Calculated properties

- a 3-layer stack of BN in Ab Bc Ab stacking, sites lettered from the bottom, anions in capitals: DFT-LDA (remark: not checked against measurements) mean electrostatic potential at layer 2's atoms minus layer 1's (from the bottom) 157.3 mV, mean electrostatic potential at layer 3's atoms minus layer 2's (from the bottom) -157.3 mV